Simulation summary

intermetallic Sr₂PtAu₃ [R3̄m, #166] | MACE-MPA-0 (machine-learned potential) | elastic constant C44 23.71 GPa | Poisson's ratio (Hill average) 0.356 | longitudinal speed of sound in a polycrystal 2.783 km/s | transverse speed of sound in a polycrystal 1.316 km/s | elastic Debye temperature 156.3 K
CaO₃ (calcium oxide) [Aea2, #41] | DFT-HSE06 | volume 12 Å³ per atom
Rh2CuGe [Fm-3m] | DFT (LDA) | volume 13 Å³ per atom
Sr₂HfPtO₆ (strontium hafnium platinum oxide) [C2/m, #12] | r2SCAN+D3(BJ)-ATM (remark: doubtful) | mean electron effective mass 0.49 electron masses
MgAu₂O₄ (magnesium gold oxide) [I4₁/a, #88] | DFT-HSE06 | calculated band gap 3.0 eV
Cu3Ti-type Cu₃Sn, -2.4% (010) biaxial strain | TM | density of states within about 0.2 eV of the Fermi level 0.249 states/eV per atom
Ca₆ZrSe₈ (calcium zirconium selenide) [Fm3̄m, #225], under an applied pressure of 4 GPa | DFT-r2SCAN | lowest optical phonon at the zone centre (negative if imaginary) 78.73 cm⁻¹ | mean electronic relative permittivity 5.624 | long-wavelength refractive index (mean over directions) 2.371 | birefringence (extraordinary less ordinary index) 0.000
SrAuIn₂Ge (strontium gold indium germanide) [I4mm, #107], ε_[110] = +1%, uniaxial | DFT-HSE06 | calculated band gap 0.0 eV
Sc2Zn [I4/mmm] | DFT-PBEsol | bulk modulus 70 GPa
Y2Ga [I4/mmm] | MACE-MPA-0 (machine-learned potential) | shear modulus (Hill average) 25.33 GPa | Young's modulus (Hill average) 65.65 GPa | elastic constant C11 83.20 GPa | elastic constant C12 21.53 GPa | elastic constant C13 50.12 GPa | elastic constant C33 85.84 GPa
W₂N (tungsten nitride) [P6₃/mmc, #194], +0.8% (0001) biaxial strain | OFR2 | density of states within about 0.2 eV of the Fermi level 0.652 states/eV per atom | energy relative to the unstrained cell 3.334 meV/atom | mean in-plane stress, positive in tension 5.710 GPa
CaH₂ (calcium hydride) [Fm3̄m, #225] | DFT-r2SCAN | density 1.755 g/cm³ | mean distance to the nearest neighbour 2.347 Å | lattice constant a 5.421 Å | shortest distance from Ca to another atom 2.347 Å [experiment: CaH2 (orthorhombic, Pnma): density = 1.9 g/cm³ (calculated from unit cell)]
orthorhombic SiSe2 [Ibam] | r2SCAN+D3(BJ) | calculated band gap 2.1 eV [experiment: SiSe2 (phase not stated): band gap = 2.4 eV]
SrCaPd2Ga2 [P-3m1] | DFT-r2SCAN | density 5.878 g/cm³ | mean distance to the nearest neighbour 2.774 Å | lattice constant a 4.397 Å | lattice constant c 8.096 Å | mean distance from the Pd site to its 3 nearest neighbours 2.539 Å
Cs2 F1 O3 Sb1 [I4mm, #107] | PBEsol+D3 | shear modulus (Hill average) 24.54 GPa | Young's modulus (Hill average) 64.48 GPa | elastic constant C11 136.0 GPa | elastic constant C12 46.44 GPa | elastic constant C13 30.66 GPa
ScBiO₄ (scandium bismuth oxide) [Cmmm, #65] | DFT-PBEsol | volume 13 Å³ per atom